an isolated pair of neutral Ag and Ir atoms, lowest electronic state found, relative to the separate atoms
functional: scalar-relativistic PBE0
remark: not checked against measurements
E$_{int}$ at R = 0.4 Å: 8054.6 eV
E$_{int}$ at R = 0.45 Å: 5577.7 eV
E$_{int}$ at R = 0.5 Å: 3973.4 eV
E$_{int}$ at R = 0.6 Å: 2169.4 eV
E$_{int}$ at R = 0.7 Å: 1243.3 eV
E$_{int}$ at R = 0.8 Å: 724.5 eV

isolated neutral K–Hf atom pair, lowest potential curve found, separated-atom asymptote set to zero
functional: scalar-relativistic CCSD(T)
remark: not checked against measurements; lacks spin-orbit coupling, which matters here
E$_{int}$ at R = 1.6 Å: 15.42 eV
E$_{int}$ at R = 1.8 Å: 7.715 eV
E$_{int}$ at R = 2 Å: 4.007 eV
E$_{int}$ at R = 2.2 Å: 2.201 eV
E$_{int}$ at R = 2.4 Å: 1.237 eV
E$_{int}$ at R = 2.6 Å: 0.676 eV

isolated neutral Sc–Zn atom pair, lowest potential curve found, separated-atom asymptote set to zero
functional: scalar-relativistic Hartree-Fock
remark: not checked against measurements
E$_{int}$ at R = 0.5 Å: 1134.9 eV
E$_{int}$ at R = 0.6 Å: 597.0 eV
E$_{int}$ at R = 0.7 Å: 341.6 eV
E$_{int}$ at R = 0.8 Å: 210.6 eV
E$_{int}$ at R = 0.9 Å: 136.2 eV
E$_{int}$ at R = 1 Å: 90.14 eV

isolated neutral C–Na atom pair, lowest potential curve found, separated-atom asymptote set to zero
functional: scalar-relativistic ωB97M-V
remark: not checked against measurements
E$_{int}$ at R = 0.3 Å: 740.1 eV
E$_{int}$ at R = 0.35 Å: 524.6 eV
E$_{int}$ at R = 0.4 Å: 375.8 eV
E$_{int}$ at R = 0.45 Å: 272.1 eV
E$_{int}$ at R = 0.5 Å: 199.6 eV
E$_{int}$ at R = 0.6 Å: 111.7 eV

isolated neutral Be–Tc atom pair, lowest potential curve found, separated-atom asymptote set to zero
functional: scalar-relativistic ωB97M-V
remark: not checked against measurements
E$_{int}$ at R = 1.4 Å: 4.010 eV
E$_{int}$ at R = 1.5 Å: 2.113 eV
E$_{int}$ at R = 1.6 Å: 0.830 eV
E$_{int}$ at R = 1.8 Å: -0.458 eV
E$_{int}$ at R = 2 Å: -0.736 eV

isolated neutral Mn–Au atom pair, lowest potential curve found, separated-atom asymptote set to zero
functional: scalar-relativistic Hartree-Fock
remark: not checked against measurements
E$_{int}$ at R = 0.3 Å: 10841.5 eV
E$_{int}$ at R = 0.35 Å: 7193.7 eV
E$_{int}$ at R = 0.4 Å: 4883.3 eV
E$_{int}$ at R = 0.45 Å: 3429.4 eV
E$_{int}$ at R = 0.5 Å: 2477.7 eV
E$_{int}$ at R = 0.6 Å: 1350.5 eV

isolated neutral He–Ni atom pair, lowest potential curve found, separated-atom asymptote set to zero
functional: scalar-relativistic CCSD(T)
remark: not checked against measurements
E$_{int}$ at R = 0.25 Å: 762.4 eV
E$_{int}$ at R = 0.3 Å: 490.2 eV
E$_{int}$ at R = 0.35 Å: 326.9 eV
E$_{int}$ at R = 0.4 Å: 225.6 eV
E$_{int}$ at R = 0.45 Å: 160.5 eV
E$_{int}$ at R = 0.5 Å: 117.3 eV

isolated neutral Se–Sn atom pair, lowest potential curve found, separated-atom asymptote set to zero
functional: scalar-relativistic ωB97M-V
remark: not checked against measurements
E$_{int}$ at R = 0.3 Å: 10175.1 eV
E$_{int}$ at R = 0.35 Å: 6888.3 eV
E$_{int}$ at R = 0.4 Å: 4876.0 eV
E$_{int}$ at R = 0.45 Å: 3433.6 eV
E$_{int}$ at R = 0.5 Å: 2470.3 eV
E$_{int}$ at R = 0.6 Å: 1389.5 eV

isolated neutral Si–Pd atom pair, lowest potential curve found, separated-atom asymptote set to zero
functional: scalar-relativistic MP2
remark: not checked against measurements
E$_{int}$ at R = 0.2 Å: 11499.2 eV
E$_{int}$ at R = 0.25 Å: 7052.8 eV
E$_{int}$ at R = 0.3 Å: 4650.6 eV
E$_{int}$ at R = 0.35 Å: 3243.2 eV
E$_{int}$ at R = 0.4 Å: 2298.3 eV
E$_{int}$ at R = 0.45 Å: 1643.4 eV

isolated neutral Fe–Lu atom pair, lowest potential curve found, separated-atom asymptote set to zero
functional: scalar-relativistic LDA
remark: not checked against measurements
E$_{int}$ at R = 0.3 Å: 10110.8 eV
E$_{int}$ at R = 0.35 Å: 6701.0 eV
E$_{int}$ at R = 0.4 Å: 4520.0 eV
E$_{int}$ at R = 0.45 Å: 3123.9 eV
E$_{int}$ at R = 0.5 Å: 2218.5 eV
E$_{int}$ at R = 0.6 Å: 1184.6 eV

an isolated pair of neutral H and P atoms, lowest electronic state found, relative to the separate atoms
functional: scalar-relativistic PBE0
remark: not checked against measurements
E$_{int}$ at R = 1.2 Å: -2.444 eV

isolated neutral H–Mg atom pair, lowest potential curve found, separated-atom asymptote set to zero
functional: scalar-relativistic Hartree-Fock
remark: not checked against measurements
E$_{int}$ at R = 0.6 Å: 29.84 eV
E$_{int}$ at R = 0.7 Å: 20.41 eV
E$_{int}$ at R = 0.8 Å: 13.68 eV
E$_{int}$ at R = 0.9 Å: 8.822 eV
E$_{int}$ at R = 1 Å: 5.372 eV
E$_{int}$ at R = 1.1 Å: 2.970 eV

isolated neutral B–O atom pair, lowest potential curve found, separated-atom asymptote set to zero
functional: scalar-relativistic MP2
remark: not checked against measurements
E$_{int}$ at R = 0.6 Å: 67.25 eV
E$_{int}$ at R = 0.7 Å: 30.40 eV
E$_{int}$ at R = 0.8 Å: 10.09 eV
E$_{int}$ at R = 0.9 Å: -0.672 eV
E$_{int}$ at R = 1 Å: -6.022 eV

isolated neutral Co–Cu atom pair, lowest potential curve found, separated-atom asymptote set to zero
functional: scalar-relativistic PBE0
remark: not checked against measurements
E$_{int}$ at R = 1.2 Å: 29.85 eV
E$_{int}$ at R = 1.3 Å: 18.64 eV
E$_{int}$ at R = 1.4 Å: 11.35 eV
E$_{int}$ at R = 1.5 Å: 6.552 eV
E$_{int}$ at R = 1.6 Å: 3.439 eV
E$_{int}$ at R = 1.8 Å: 0.179 eV

isolated neutral Zn–Cs atom pair, lowest potential curve found, separated-atom asymptote set to zero
functional: scalar-relativistic CCSD(T)
remark: not checked against measurements
E$_{int}$ at R = 1.6 Å: 18.83 eV
E$_{int}$ at R = 1.8 Å: 10.21 eV
E$_{int}$ at R = 2 Å: 5.936 eV
E$_{int}$ at R = 2.2 Å: 3.643 eV
E$_{int}$ at R = 2.4 Å: 2.319 eV
E$_{int}$ at R = 2.6 Å: 1.530 eV

isolated neutral Mg–Zn atom pair, lowest potential curve found, separated-atom asymptote set to zero
functional: scalar-relativistic r2SCAN
remark: not checked against measurements
E$_{int}$ at R = 1.8 Å: 4.017 eV
E$_{int}$ at R = 2 Å: 2.107 eV
E$_{int}$ at R = 2.2 Å: 1.037 eV
E$_{int}$ at R = 2.4 Å: 0.453 eV
E$_{int}$ at R = 2.6 Å: 0.146 eV
E$_{int}$ at R = 2.8 Å: -0.005 eV

isolated neutral S–Fe atom pair, lowest potential curve found, separated-atom asymptote set to zero
functional: scalar-relativistic r2SCAN
remark: not checked against measurements
E$_{int}$ at R = 1.8 Å: -3.445 eV

isolated neutral Ne–Zr atom pair, lowest potential curve found, separated-atom asymptote set to zero
functional: scalar-relativistic LDA
remark: not checked against measurements
E$_{int}$ at R = 0.5 Å: 823.6 eV
E$_{int}$ at R = 0.6 Å: 467.6 eV
E$_{int}$ at R = 0.7 Å: 267.5 eV
E$_{int}$ at R = 0.8 Å: 159.2 eV
E$_{int}$ at R = 0.9 Å: 99.44 eV
E$_{int}$ at R = 1 Å: 64.38 eV

isolated neutral Xe–Tl atom pair, lowest potential curve found, separated-atom asymptote set to zero
functional: scalar-relativistic CCSD(T)
remark: not checked against measurements; less sure, as one determinant describes the pair poorly
E$_{int}$ at R = 0.8 Å: 957.0 eV

isolated neutral Se–Y atom pair, lowest potential curve found, separated-atom asymptote set to zero
functional: scalar-relativistic PBE0
remark: not checked against measurements
E$_{int}$ at R = 0.7 Å: 645.7 eV
E$_{int}$ at R = 0.8 Å: 396.3 eV
E$_{int}$ at R = 0.9 Å: 255.8 eV
E$_{int}$ at R = 1 Å: 169.1 eV
E$_{int}$ at R = 1.1 Å: 112.1 eV
E$_{int}$ at R = 1.2 Å: 74.51 eV

isolated neutral Y–I atom pair, lowest potential curve found, separated-atom asymptote set to zero
functional: scalar-relativistic LDA
remark: not checked against measurements
E$_{int}$ at R = 2.4 Å: -3.875 eV

isolated neutral N–Zr atom pair, lowest potential curve found, separated-atom asymptote set to zero
functional: scalar-relativistic ωB97M-V
remark: not checked against measurements
E$_{int}$ at R = 1 Å: 34.45 eV
E$_{int}$ at R = 1.1 Å: 16.87 eV
E$_{int}$ at R = 1.2 Å: 6.555 eV
E$_{int}$ at R = 1.3 Å: 0.464 eV
E$_{int}$ at R = 1.4 Å: -3.061 eV
E$_{int}$ at R = 1.5 Å: -4.945 eV

isolated neutral Cd–Hg atom pair, lowest potential curve found, separated-atom asymptote set to zero
functional: scalar-relativistic r2SCAN
remark: not checked against measurements
E$_{int}$ at R = 1.5 Å: 40.90 eV
E$_{int}$ at R = 1.6 Å: 27.04 eV
E$_{int}$ at R = 1.8 Å: 11.73 eV
E$_{int}$ at R = 2 Å: 5.045 eV
E$_{int}$ at R = 2.2 Å: 2.116 eV
E$_{int}$ at R = 2.4 Å: 0.832 eV

an isolated pair of neutral Ge and Ag atoms, lowest electronic state found, relative to the separate atoms
functional: scalar-relativistic r2SCAN
remark: not checked against measurements
E$_{int}$ at R = 0.7 Å: 696.2 eV
E$_{int}$ at R = 0.8 Å: 428.7 eV
E$_{int}$ at R = 0.9 Å: 270.1 eV
E$_{int}$ at R = 1 Å: 169.2 eV
E$_{int}$ at R = 1.1 Å: 104.3 eV
E$_{int}$ at R = 1.2 Å: 64.43 eV

isolated neutral Mn–Xe atom pair, lowest potential curve found, separated-atom asymptote set to zero
functional: scalar-relativistic Hartree-Fock
remark: not checked against measurements
E$_{int}$ at R = 1.3 Å: 58.41 eV
E$_{int}$ at R = 1.4 Å: 41.58 eV
E$_{int}$ at R = 1.5 Å: 29.58 eV
E$_{int}$ at R = 1.6 Å: 21.42 eV
E$_{int}$ at R = 1.8 Å: 11.83 eV
E$_{int}$ at R = 2 Å: 6.785 eV

an isolated pair of neutral Mn and Nb atoms, lowest electronic state found, relative to the separate atoms
functional: scalar-relativistic r2SCAN
remark: not checked against measurements
E$_{int}$ at R = 1.2 Å: 29.20 eV
E$_{int}$ at R = 1.3 Å: 14.88 eV
E$_{int}$ at R = 1.4 Å: 6.560 eV
E$_{int}$ at R = 1.5 Å: 2.009 eV
E$_{int}$ at R = 1.6 Å: -0.257 eV
E$_{int}$ at R = 1.8 Å: -1.825 eV

an isolated pair of neutral Zn and Zr atoms, lowest electronic state found, relative to the separate atoms
functional: scalar-relativistic LDA
remark: not checked against measurements
E$_{int}$ at R = 2.2 Å: -0.298 eV
E$_{int}$ at R = 2.4 Å: -0.838 eV
E$_{int}$ at R = 2.6 Å: -0.977 eV

isolated neutral Rb–Ir atom pair, lowest potential curve found, separated-atom asymptote set to zero
functional: scalar-relativistic Hartree-Fock
remark: not checked against measurements; lacks spin-orbit coupling, which matters here
E$_{int}$ at R = 1.8 Å: 8.006 eV
E$_{int}$ at R = 2 Å: 3.921 eV
E$_{int}$ at R = 2.2 Å: 2.041 eV
E$_{int}$ at R = 2.4 Å: 0.979 eV

isolated neutral Cu–As atom pair, lowest potential curve found, separated-atom asymptote set to zero
functional: scalar-relativistic Hartree-Fock
remark: not checked against measurements
E$_{int}$ at R = 0.25 Å: 9800.5 eV
E$_{int}$ at R = 0.3 Å: 6451.9 eV
E$_{int}$ at R = 0.35 Å: 4292.1 eV
E$_{int}$ at R = 0.4 Å: 2912.3 eV
E$_{int}$ at R = 0.45 Å: 2056.4 eV
E$_{int}$ at R = 0.5 Å: 1505.2 eV

an isolated pair of neutral Cl and Os atoms, lowest electronic state found, relative to the separate atoms
functional: scalar-relativistic MP2
remark: not checked against measurements
E$_{int}$ at R = 0.6 Å: 974.5 eV
E$_{int}$ at R = 0.7 Å: 574.3 eV
E$_{int}$ at R = 0.8 Å: 346.5 eV
E$_{int}$ at R = 0.9 Å: 210.5 eV

an isolated pair of neutral Ti and La atoms, lowest electronic state found, relative to the separate atoms
functional: scalar-relativistic LDA
remark: not checked against measurements
E$_{int}$ at R = 1.3 Å: 39.42 eV
E$_{int}$ at R = 1.4 Å: 24.00 eV
E$_{int}$ at R = 1.5 Å: 13.85 eV
E$_{int}$ at R = 1.6 Å: 6.973 eV
E$_{int}$ at R = 1.8 Å: -0.452 eV
E$_{int}$ at R = 2 Å: -3.070 eV

an isolated pair of neutral Cd and I atoms, lowest electronic state found, relative to the separate atoms
functional: scalar-relativistic LDA
remark: not checked against measurements
E$_{int}$ at R = 2.4 Å: -1.380 eV
E$_{int}$ at R = 2.6 Å: -1.666 eV